DFT results

Ru2VGe [Fm-3m], (211) surface by r2SCAN+rVV10 -> surface energy γ 2.51 J m⁻²
TiV5C3 [C2/m], (010) surface by r2SCAN+rVV10 -> surface energy γ 3.24 J m⁻²